{"compound": "cubic thallium iodide (TlI)", "space_group": "F-43m", "system": "NM calculation", "method": "r2SCAN meta-GGA", "density ρ [g/cm³]": 4.49, "atomization energy per atom [eV atom⁻¹]": 2.28, "measured": "TlI (Cmcm): cohesive energy 2.1 eV per atom; TlI (phase not stated): density 7.1 g/cm³ (one of two forms listed, form not named)"}
{"compound": "monoclinic Sr(OH)₂·H₂O", "space_group": "Pm", "method": "r2SCAN+rVV10", "density ρ [g/cm³]": 3.06, "signed distance to the hull of all other phases (positive above) [meV per atom]": 31, "atomization energy per atom [eV atom⁻¹]": 4.13}
{"compound": "PbBi2O4Br2", "space_group": "Ccce", "method": "r2SCAN+rVV10", "density ρ [g/cm³]": 8.58, "signed distance to the hull of all other phases (positive above) [meV per atom]": 37, "atomization energy per atom [eV atom⁻¹]": 3.68}
{"compound": "Tl2SbAsO6", "space_group": "P-31c", "method": "r2SCAN meta-GGA", "density ρ [g/cm³]": 6.64, "signed distance to the hull of all other phases (positive above) [meV per atom]": 14, "atomization energy per atom [eV atom⁻¹]": 3.97}